Task: estimate the HISS result for O vacancy with added H near the amorphous Al₂O₃/amorphous InGa₃Zn₂O₈ interface (4.9 Å from interface 1 on the amorphous InGa₃Zn₂O₈ side) (remark: one site in one model; a metastable level in HSE06; the passivant doesn't stay bonded at the defect; the same calculation in HSE06 missed its lab check).
Answer: (+2/+1) charge transition level above the VBM of amorphous InGa₃Zn₂O₈ 2.81 eV

Q: What does TASK give for interstitial H near the interface of amorphous HfO2 on amorphous InGa3Zn2O8 (6.0 Å into the amorphous HfO2 from interface 2, bonded to 1 O at charge +1, bonded to 2 Hf at charge -1) (remark: one site in one model; one charge is only metastable; not converged with the cell's size; the same calculation in HSE06 missed its lab check)?
A: The (+1/0) charge transition level above the VBM of amorphous InGa₃Zn₂O₈ is 5.08 eV and the (+1/-1) charge transition level above the VBM of amorphous InGa₃Zn₂O₈ is 2.98 eV.